| compound | symmetry | case | theory | quadrupole coupling eQVzz/h of ²⁷Al [MHz] | net spin on the atom (in its Voronoi cell) [electrons] |
|---|---|---|---|---|---|
| wurtzite AlN | P63mc | C on N's site next to Ga on Al's site, charge +1, spin 1, about C1 symmetry, nucleus: Al with 3 N at 1.85 to 1.89 Å and 1 C at 1.98 Å, 1.98 Å from the atom with the most spin | DD-PBE0 on HSE06 geometries | -4.34 | 0.015 |
| sapphire (Al2O3) | - | complex formed by a C-for-O substitution and a C-for-O substitution, charge +1, spin 1/2, about C1 symmetry, nucleus: Al with 3 O at 1.74 to 1.80 Å and 2 C at 2.02 to 2.06 Å, 2.02 Å from the atom with the most spin | PBEsol on HSE06 geometries | -9.24 | 0.016 |